Calculated properties

gas-phase reaction HfCpCl3 + SiH3OH → Hf(OSiH3)Cl3 + CpH, second reactant: a molecular model of a lone silanol, in its smallest model; surface modeled: silica; PW6B95-D3(BJ)//ωB97X-D3(BJ) (remark: not checked against measurements); activation enthalpy at 298 K (from separated reactants, singlet path): 70.4 kJ/mol
H2S/NiSi(010) adsorption system, bare substrate, Pnma axes with b < a and b < c, coverage 0.89 per nm², reacted: split into SH (on Si) and H (on Si), 1 S-H bond opened; RPBE (remark: not checked against measurements; the thin slab distorts; the surface is metastable, as it has a lower form; other products may be lower); reactive adsorption energy from the gas (negative if exothermic): -1.36 eV